crystal  symmetry  expt.  method  result
Sc4SiTe3  R-3m, rhombohedral  -  r²SCAN  ρ_calc 5.03 g/cm³; energy relative to competing phases 57 meV atom⁻¹; energy of cohesion 4.63 eV per atom; total density of states (TDOS) at E_F 0.46 per eV per atom
ordered Hg0.8Cd0.2Se  I-4m2, tetragonal  -  r²SCAN  ρ_calc 7.39 g/cm³; energy relative to competing phases 6 meV atom⁻¹; energy of cohesion 1.91 eV per atom
beta-NaFeO2-type ZnGeN2  -  -  r2SCAN+D4  ρ_calc 6.10 g/cm³; energy relative to competing phases -236 meV atom⁻¹
Cu8As  I4/mmm, tetragonal  -  r²SCAN  ρ_calc 8.98 g/cm³; energy relative to competing phases 28 meV atom⁻¹; energy of cohesion 3.75 eV per atom; total density of states (TDOS) at E_F 0.32 per eV per atom
orthorhombic ZrMo2O8  -  ZrMo2O8 (phase not stated): density = 3.9 g/cm³  r2SCAN+rVV10  ρ_calc 3.47 g/cm³; energy relative to competing phases 46 meV atom⁻¹; energy of cohesion 6.23 eV per atom
Ir2SnSb  P-6m2  -  r2SCAN+rVV10  ρ_calc 13.48 g/cm³; energy relative to competing phases 28 meV atom⁻¹; energy of cohesion 5.62 eV per atom; total density of states (TDOS) at E_F 0.40 per eV per atom
raspite (PbWO4)  P2_1/c, monoclinic  density = 8.46 g/cm³ (raspite, natural mineral, specific gravity)  r2SCAN+rVV10  ρ_calc 8.50 g/cm³; energy relative to competing phases -73 meV atom⁻¹; energy of cohesion 5.90 eV per atom
Ag4Hg3Sn2Se9  P1, triclinic  -  r2SCAN+rVV10  ρ_calc 6.79 g/cm³; energy relative to competing phases 28 meV atom⁻¹; energy of cohesion 2.81 eV per atom
GeNb3S6  P6_3/mcm, hexagonal  GeNb3S6 (2H-NbS2 superstructure, hexagonal): density = 4.64 g/cm³ (calculated from lattice parameters, X-ray)  r²SCAN  ρ_calc 4.56 g/cm³; energy relative to competing phases -15 meV atom⁻¹; energy of cohesion 5.21 eV per atom; total density of states (TDOS) at E_F 0.29 per eV per atom
TbCuSb2  P4/nmm, tetragonal  -  r²SCAN  ρ_calc 8.47 g/cm³; energy relative to competing phases -5 meV atom⁻¹; total density of states (TDOS) at E_F 0.30 per eV per atom
ScGe2  Cmcm  -  PBEsol  ρ_calc 5.92 g/cm³; energy relative to competing phases -35 meV atom⁻¹; total density of states (TDOS) at E_F 0.37 per eV per atom
TlAgHgSe3  Cm  -  HSE06  ρ_calc 7.05 g/cm³; energy relative to competing phases 7 meV atom⁻¹